| Crystal | Space group | Case | Method | Remark | Result |
|---|---|---|---|---|---|
| ordered PbS0.625Se0.375 | No. 8 | Cm chemical order, 42% hetero-pairs | PET-OMat-S (machine-learned potential) | - | Hill shear modulus 24.60 GPa; modulus of elasticity (Hill average) 63.01 GPa; Poisson's ratio (Hill) 0.281; longitudinal wave speed cL in a polycrystal 3.265 km/s; transverse wave speed cT in a polycrystalline solid 1.803 km/s; ΘD (elastic) 196.5 K |
| ZnPb4Se4Te | No. 107 | - | PET-OMat-S (machine-learned potential) | - | E_form -0.45 eV per atom |
| SnS | No. 194 | - | DFT (LDA) | - | N(E) within ~0.2 eV of EF 0.206 states/eV per atom; mean magnitude of the group velocity on the Fermi surface 6.947 10⁵ m/s |
| NiMo5 | No. 65 | - | EAM (force field) | without LO-TO splitting | highest phonon wavenumber at q = 0 (without LO–TO splitting) 280 cm-1 |
| PO2 | Im-3 | - | DD-r²SCANH | - | theoretical lowest direct bandgap 6.545 eV; optical transition energy (median) 11.90 eV |
| Cu2BiScSe4 | No. 25 | - | DFT-r2SCAN | - | mean atomic volume 26.0 Å³ per atom |
| ordered BBr1.5I1.5 | No. 174 | external pressure of 1 GPa | HSE06+D3 | - | lattice constant a 6.747 Å; unit cell dimension c 6.907 Å; ρ_calc 3.915 g/cc; ⟨dNN⟩ 1.998 Å; average distance from the Br site to its first coordination shell 1.893 Å |
| Ruddlesden–Popper K3Cd2F7 | I4/mmm | - | DFT (LDA) | doubtful | hole conductivity effective mass (directional harmonic mean) 1.242 m0 |